According to DFT-HSE06, Ta_Nb in wolframite-type GaNbO4 (1 in 8) has an a-axis lattice constant of 4.603 Å, a b lattice parameter of 5.569 Å, a length of lattice vector c of 4.944 Å, an average bond length at the dopant site (6 nearest neighbors) of 1.990 Å and a lattice volume change on a per-atom basis of 0.105 %.

At the r²SCAN+rVV10 level, Ti3Cu4Si2 (P-62m, no. 189) shows an average DOS within approximately ±0.4 eV of the Fermi level of 0.475 states/eV per atom.

According to DFT-PBEsol, a (110)-oriented surface of Ir2NiGe4 (C2/m, no. 12) (10.1 Å film) has an average DOS within approximately ±0.2 eV of the Fermi level of 0.491 states/eV per atom.

According to PET-OMat-S (machine-learned potential), a (11-20)-oriented surface of BeZn3Se4 (R3m, no. 160) (5.8 Å film) has a specific surface energy of 0.32 J m-2.